Within r2SCAN, Ag$_3$P$_2$S$_8$Y (space group C2/c) is found to have a constant-volume specific heat capacity at 298 K of 0.421 J/g·K. AgO$_7$ScV$_2$ (space group C2) was studied in r2SCAN, where its constant-volume specific heat capacity at 298 K equals 0.561 J/g·K. GeNb2O6 (space group Cc) was studied in r2SCAN, where its constant-volume specific heat capacity at 298 K equals 0.487 J/g·K. AlO$_6$ScV$_2$ (space group P1) was studied in r²SCAN+U, where its constant-volume specific heat capacity at 298 K equals 0.672 J/g·K. Within r2SCAN, CdCu$_2$S$_2$Se$_2$Si (space group Fmm2) is found to have a constant-volume specific heat capacity at 298 K of 0.371 J/g·K. Cu2HgSiTeS3 (space group Cm) was studied in r2SCAN, where its constant-volume specific heat capacity at 298 K equals 0.313 J/g·K. Ba$_2$GeP$_2$ (space group P2$_1$/c) was studied in r²SCAN+rVV10, where its constant-volume specific heat capacity at 298 K equals 0.287 J/g·K. Within r2SCAN, Ba$_3$InO$_6$Rh (space group R$\bar{3}$c) is found to have a constant-volume specific heat capacity at 298 K of 0.320 J/g·K. Within r2SCAN, monoclinic potassium holmium tungstate is found to have a constant-volume specific heat capacity at 298 K of 0.322 J/g·K. GaHo$_3$S$_6$ (space group Cmc2$_1$) was studied in r2SCAN, where its constant-volume specific heat capacity at 298 K equals 0.301 J/g·K. Within r2SCAN, BO$_3$Rh (space group R$\bar{3}$c) is found to have a constant-volume specific heat capacity at 298 K of 0.453 J/g·K. Within r2SCAN, MgO$_3$Pb (space group R3c) is found to have a constant-volume specific heat capacity at 298 K of 0.351 J/g·K. F$_6$NiRh (space group R$\bar{3}$) was studied in r²SCAN+U, where its constant-volume specific heat capacity at 298 K equals 0.589 J/g·K. Within r2SCAN, MgO$_6$PtTe (space group P$\bar{3}$1c) is found to have a constant-volume specific heat capacity at 298 K of 0.360 J/g·K. Within r2SCAN, In$_3$S$_6$Sc (space group P2$_1$/m) is found to have a constant-volume specific heat capacity at 298 K of 0.394 J/g·K. Within r²SCAN+U+rVV10, Br$_5$Cs$_3$Fe (space group I4/mcm) is found to have a constant-volume specific heat capacity at 298 K of 0.258 J/g·K. Within r²SCAN+rVV10, cesium hexachlorotitanate (Cs$_2$TiCl$_6$) (space group Fm$\bar{3}$m) is found to have a constant-volume specific heat capacity at 298 K of 0.402 J/g·K. Within r2SCAN, Cu$_2$Ga$_2$Se$_3$Te (space group C2) is found to have a constant-volume specific heat capacity at 298 K of 0.301 J/g·K. Within r²SCAN+rVV10, Ba(OH)I·4H$_2$O (space group P$\bar{1}$) is found to have a constant-volume specific heat capacity at 298 K of 0.600 J/g·K. holmium hydride oxide (HoHO) (space group F$\bar{4}$3m) was studied in r2SCAN, where its constant-volume specific heat capacity at 298 K equals 0.252 J/g·K.